ErFeO3 (Pnma) by r2SCAN+U (remark: 4f moments left out) => slope of ln(magnetic moment) vs. ln(volume) 0.12, K 198 GPa
AsF12Rb6 (R-3) by r2SCAN => bulk resistivity times mean free path along the axis where the product is largest 232 ×10⁻¹⁶ Ω m², spin polarization of the current -100 %
AgHgLa (P-6m2) by r2SCAN => reflectance (λ = 450 nm) 48 %, reflectance (λ = 550 nm) 61 %, reflectance (λ = 633 nm) 72 %, reflectance (λ = 650 nm) 73 %
BaIr4Si4 (I4/m) by r2SCAN => G-modulus 62.0 GPa, Young modulus 166 GPa, ν 0.34, crystallographic density Dx 10.7 g/cc, K 169 GPa, universal anisotropy index A^U 0.22
Ni2InS3 (P-3m1) by r2SCAN => sulfur 3p band centre (filled states only, Fermi level at zero) -4.16 eV
iridium sesquisulfide (Pbcn) by r2SCAN => bulk modulus B 191 GPa
CaPtBr5 (C2/c) by r2SCAN+rVV10 => closest Pt–Br contact distance 2.45 angstrom, closest Ca–Br contact distance 2.88 angstrom
Ir3MgO24S6 (R3) by HSE06 => highest Ir on-site moment magnitude within atom-centered spheres 0.46 μB
K2NiPd3F12 (P1) by r2SCAN+U => site-resolved magnetic moment (Ni) 1.72 μB
orthorhombic hexachloroethane by HSE06 => calculated lowest direct bandgap 6.07 eV, calculated band gap with SOC 6.05 eV
La6S3Se2Si (C2/m) by r2SCAN+rVV10 => single-crystal elastic constant C46 -12.3 GPa
NbNiP (Pnma) by r2SCAN => abs(CQ) for Ni 6.52 MHz, position of the highest-frequency peak in the nickel NQR spectrum 3.30 MHz, Vzz at the P nucleus 2.89 ×10²¹ V/m², P-site field-gradient asymmetry parameter 0.12
MgZr2 (I4/mmm) by r2SCAN => closest Mg–Mg contact distance 3.08 angstrom, closest Zr–Zr contact distance 3.08 angstrom
Al4Au4Ca3 (Immm) by r2SCAN => calculated band gap with SOC 0.00 eV
CrCsP2S6Te (C2) by r2SCAN+rVV10 => E above hull 47 meV atom⁻¹, energy of cohesion 3.62 eV/atom, crystallographic density Dx 3.10 g/cc, heat of formation with spin-orbit effects included -0.653 eV/atom
LaMg9Ni3 (C2/m) by r2SCAN => Fermi-level density of states 0.52 per eV per atom
rosiaite (lead metaantimonate) by r2SCAN => Vzz at the Pb nucleus -8.57 ×10²¹ V/m², Pb-site field-gradient asymmetry parameter 0.00, Vzz at the Sb nucleus 4.41 ×10²¹ V/m², Sb-site field-gradient asymmetry parameter 0.00, abs(CQ) for Sb 58.0 MHz, position of the highest-frequency peak in the antimony NQR spectrum 17.4 MHz
Al5CoTa (P4/mmm) by r2SCAN => ⟨V_Bader⟩(Ta) 22.0 Å3, ⟨V_Bader⟩(Co) 28.5 Å3, ⟨V_Bader⟩(Al) 11.1 Å3
N8Sc3TaZr3 (R-3m) by r2SCAN => average interband contribution to Im(ε) in the 800–2500 nm range 2.2
Ba2In7Si (P-4m2) by r2SCAN => barium 5p occupation number per atom 6.0, barium 5p band centre (filled states only, Fermi level at zero) -14.36 eV, indium 5s occupation number per atom 1.1, indium 5s band centre (filled states only, Fermi level at zero) -5.83 eV, indium 5p occupation number per atom 2.3, indium 5p band centre (filled states only, Fermi level at zero) -3.03 eV
Ag3Cl3F (Cmcm) by r2SCAN+rVV10 => ⟨V_Bader⟩(Ag) 17.8 Å3, ⟨V_Bader⟩(Cl) 24.5 Å3, ⟨V_Bader⟩(F) 15.6 Å3
PtRh3Y2 (R-3m) by r2SCAN => ε″ (interband, 3 eV) 16, ε″ (interband, 5 eV) 7.4
CaGa8Rh4 (I4/mmm) by r2SCAN => closest Rh–Ga contact distance 2.56 angstrom, closest Ga–Ga contact distance 2.67 angstrom, closest Ca–Ga contact distance 2.96 angstrom
BaKNbS4 (Pnma) by r2SCAN+rVV10 => atomic volume 29 Å3/atom
Bi3Ca2La3 (P63/mcm) by r2SCAN+rVV10 => G-modulus 25.9 GPa, Young modulus 65.7 GPa, ν 0.27, crystallographic density Dx 7.06 g/cc, K 46.6 GPa, universal anisotropy index A^U 0.31
Ga2Mg3Pt3 (P63/mcm) by r2SCAN => optical dielectric constant (real part, 633 nm) -18, absorptive part ε2 of the complex permittivity for 633 nm light 13
Ag4MgSc (Cmmm) by r2SCAN => bare intraband plasma frequency ħω_p 5.29 eV, minimum principal-axis bare plasma energy ħω_p,min 5.11 eV, lowest bulk plasmon energy 9.31 eV, localised surface plasmon Q factor (−ε1/ε2) for 633 nm light 0.16, solar absorptivity of the opaque material 40 %, fraction of daylight transmitted by a 10-nm-thick film 33 %
CH8N10 (P-1) by r2SCAN+rVV10 => E above hull 244 meV atom⁻¹, energy of cohesion 3.90 eV/atom, crystallographic density Dx 1.56 g/cc
CaLuCuSe2S (Cmcm) by r2SCAN => lutetium 5d occupation number per atom 2.1, lutetium 4f occupation number per atom 14, occupied Lu 4f band center relative to the valence band maximum -4.82 eV, copper 3d occupation number per atom 9.7, occupied Cu 3d band center relative to the valence band maximum -2.09 eV, selenium 4p occupation number per atom 4.9
Ca6In2N (Fm-3m) by r2SCAN => slope of ln(magnetic moment) vs. ln(volume) -0.08, K 34.7 GPa
Co2InNNi (P4/mmm) by r2SCAN => lightness (L*) 72, color coordinate a* -1, color parameter b* 5, chroma in the CIE L*a*b* colour space 5
BiCuPtSe3 (P212121) by r2SCAN => closest Cu–Se contact distance 2.37 angstrom, closest Pt–Se contact distance 2.46 angstrom, closest Bi–Se contact distance 2.80 angstrom